tetragonal ordered MgS₀.₂₅Se₀.₇₅ in No. 121 by PBEsol → conduction-band effective mass 0.20 m0
monoclinic ordered AlGaSe₁.₅S₀.₅Te in No. 6, superlattice with a 2 + 2 repeat by r2SCAN → conduction-band effective mass 0.46 m0
orthorhombic ordered PbSbO₂I₀.₅Cl₀.₅ in No. 38 by MS2 → conduction-band effective mass 0.35 m0
LaBrClI in Pm, 3 + 3 superlattice by SCAN+rVV10 (remark: doubtful) → conduction-band effective mass 3.59 m0
monoclinic RbHTe in No. 11 by r2SCAN+D3(BJ)-ATM → conduction-band effective mass 0.68 m0
Ga2TeS in P63mc by optPBE-vdW → conduction-band effective mass 0.19 m0
tetragonal KCuC₂ in No. 131 by LDA (remark: doubtful: it relaxed to a cell whose proportions differ from the given one's by over 8%) → conduction-band effective mass 0.32 m0
SrCu2O2 in I41/amd by PBEsol → conduction-band effective mass 0.28 m0